Simulation summary

At the DFT (r2SCAN) level, ScBe12 in I4/mmm shows a current spin polarization (I_maj − I_min)/(I_maj + I_min) of 0.0 %, a smallest unscreened plasma frequency for any polarisation direction of 4.54 eV, a largest principal value of the plasma frequency tensor of 6.08 eV, a resistivity–mean free path product of 13.8 10⁻¹⁶ Ω m², a ρ₀λ in the most favourable transport direction of 9.8 10⁻¹⁶ Ω m² and a ρλ figure of merit along the least favorable axis of 17.4 10⁻¹⁶ Ω m².

According to DFT-PBEsol, tetragonal lithium mercury bromide Li₂HgBr₄ in I4̄2m has an atomic volume of 28.4 Å3/atom.

At the r2SCAN+rVV10 level, Bi4HgSe7 in C2/m shows a net magnetization of 0.00 μB per atom.

According to DFT (r2SCAN), tetragonal Sm₂VO₄(PO₄) in I4̄m2 has an atomic volume of 13.4 Å3/atom.